Computed values

When AuIn in Pnma is calculated with HSE12s+SOC, the calculated E_gap is 0.0 eV. Measurements on AuIn (phase not stated) find a band gap of 0 eV (a metal, no gap).
When Ba₂AgIrS₄ (barium silver iridium sulfide) in C2/m (superlattice with a 1 + 1 repeat) is calculated with HSE06 hybrid DFT, the calculated E_gap is 0.0 eV.
When Rb₂CaMgSb₂ (rubidium calcium magnesium antimonide) in P-4m2 is calculated with DD-r2SCANH, the calculated E_gap is 2.2 eV.
We ran PBEsol0 on RbSScSe in Pm (superlattice with a 3 + 3 repeat) and found that its calculated E_gap is 3.2 eV.
When S₂Se₆SnTiZr₂ in Cm (superlattice with a 1 + 1 repeat) is calculated with r2SCAN+D3(BJ), the calculated E_gap is 0.2 eV.
We ran HSE06 hybrid DFT on ordered ZnSe₀.₅S₀.₅ in P-4m2 (superlattice with a 1 + 1 repeat) and found that its calculated E_gap is 2.7 eV.
We ran HSE06 hybrid DFT on Mn2FeIr2CoGa2 in P-4m2 and found that its calculated E_gap is 0.0 eV.
We ran r2SCAN meta-GGA on americium triiodide in P6₃/m (remark: doubtful) and found that its calculated E_gap is 0.0 eV.
When HfTiCo₂B₆ (hafnium titanium cobalt boride) in C2/m (superlattice with a 2 + 2 repeat) is calculated with HISS, the calculated E_gap is 0.0 eV.
When the Hf-Al compound Hf₂Al in Cmcm is calculated with HSE06 hybrid DFT, the calculated E_gap is 0.0 eV.
We ran r2SCAN meta-GGA on Ag in Im-3m and found that its calculated E_gap is 0.0 eV. Experiment gives Ag (phase not stated) a band gap of 0 eV (a metal, no gap).
We ran DFT (PBEsol) on α-zirconium monosilicide and found that its calculated E_gap is 0.0 eV. In experiments on it, the band gap is 0 eV (B27, metallic, no gap).
When the Fe-Pt-Ni compound FePtNi₂ in I-4m2 is calculated with r2SCAN meta-GGA, the calculated E_gap is 0.0 eV.
We ran r2SCAN+rVV10 on CrMoP₂ (chromium molybdenum phosphide) in P-6m2 (superlattice with a 4 + 4 repeat) and found that its calculated E_gap is 0.0 eV.
We ran HLE17 on a sheet of germanium phosphide and found that its calculated E_gap is 1.6 eV.
When the Cu-Ag-Sn compound Cu₃Ag₃Sn₂ in P2₁/m (superlattice with a 2 + 2 repeat) is calculated with DFT (PBEsol), the calculated E_gap is 0.0 eV.